According to PBEsol+SOC, NbPt in Pmma ([010], [001] shear strain component = +1.8%) has a density of states within about 0.2 eV of the Fermi level of 0.867 states/eV per atom and a mean Fermi velocity of 3.860 10⁵ m/s.
According to r2SCAN, W2V3 in Fmmm has a volume of 14 Å³/atom.
According to HSE12s, Cs2PbCl2At2 in I4/mmm has a lowest optical phonon at the zone centre (negative if imaginary) of 20.67 cm⁻¹.
At the DD-r²SCANH level, MgZnCdO3 in P1 shows a theoretical band gap of 3.4 eV.
According to AM05, Zr2CoSi2 in C2/m (-3% uniaxial deformation along [100], cell otherwise fixed) has a density of states within about 0.2 eV of the Fermi level of 0.682 states/eV per atom.
At the r2SCAN level, Ag2CuTaTe4 in P-42m shows a hole mass (harmonic mean over directions) of 0.610 m_e.
According to HSE06+BSE, Ca3ZnO4 in Cmmm has a refractive index at 589 nm with excitons of 2.099.
At the r2SCAN level, Rb2K3AgO2Te in Pmm2 (+3% isotropic strain within the (100) plane) shows a static dielectric constant of 8.